Computed values

ordered Cd0.8Zn0.2Se0.2S0.8 [Cm] was studied in DFT (PBEsol), where its average distance between S and its 4 nearest neighbours equals 2.477 Å and its average distance between Se and its 4 nearest neighbours equals 2.608 Å.

MgCd4HgS6 [Cm] was studied in DFT (r2SCAN), where its average distance between S and its 4 nearest neighbours equals 2.536 Å.

Within DFT (PBE), Hf4TeS3O20 [Pm] is found to have an average distance between S and its 4 nearest neighbours of 1.483 Å and an average distance between Te and its 4 nearest neighbours of 1.814 Å.

ordered Hg0.5Zn0.5Se0.25S0.25Te0.5 [Pm] was studied in DFT (PBE), where its average distance between S and its 4 nearest neighbours equals 2.513 Å and its average distance between Se and its 4 nearest neighbours equals 2.612 Å.

Sc4O3SeS2 [C2] was studied in DFT (PBE), where its average distance between S and its 4 nearest neighbours equals 2.564 Å and its average distance between Se and its 4 nearest neighbours equals 2.653 Å.

Within DFT (r2SCAN), CdAl2S2O2 [Imma] is found to have an average distance between S and its 4 nearest neighbours of 2.383 Å.

Li2H2SO5 [P2_1] was studied in DFT (PBEsol), where its average distance between S and its 4 nearest neighbours equals 1.489 Å.

Within DFT (r2SCAN), Lu4SO5 [C2] is found to have an average distance between S and its 4 nearest neighbours of 2.616 Å and an average distance between O and its 4 nearest neighbours of 2.290 Å.